DFT results

Compound & Symmetry & System & Method & Largest host-atom relaxation distance [Å] \\
\hline
rhombohedral Ga$_{7}$P$_{4}$As$_{3}$ & R3 & $\mathrm{P_{i}}^{0}$, 42-site supercell & PBEsol & 1.012 \\
ferroelectric orthorhombic zirconium oxide & - & $\mathrm{H_{i}}^{0}$, 24-site supercell & PBEsol & 0.142 \\
trigonal intermetallic IrCu$_{2}$ & P-3m1 & $\mathrm{N_{i}}^{0}$, biaxial ε$_{∥}$ = -1.5% in (0001) ({111} in cubic indices), 27 atoms/cell & PBE & 0.139 \\
L12 TiPd$_{3}$ & - & $\mathrm{O_{i}}^{0}$, 32-site supercell & PBEsol & 0.243 \\
hexagonal InGaO$_{3}$ & P6$_{3}$/mmc & $\mathrm{Ga_{i}}^{0}$, 30-site supercell & PBEsol & 1.639 \\
BN & F-43m & neutral B interstitial, 32-atom cell & PBE & 0.695 \\
B11 TiAu & P4/nmm & $\mathrm{B_{i}}^{0}$, 32-site supercell & PBE & 0.400 \\
CaB3C3 & R3m & neutral H interstitial, 28-atom cell & PBEsol & 0.581 \\
rock-salt tin(II) selenide & - & $\mathrm{O_{i}}^{0}$, 32-site supercell & PBE & 0.388 \\
monoclinic Ge$_{13}$Si$_{3}$ & Cm & $\mathrm{Li_{i}}^{0}$, 32-site supercell & PBE & 0.089 \\
ScAlN2 & Cm & neutral N interstitial, 36-atom cell & r2SCAN & 0.589 \\
SiGe & Cm & neutral Si interstitial, 36-atom cell & PBE & 0.161 \\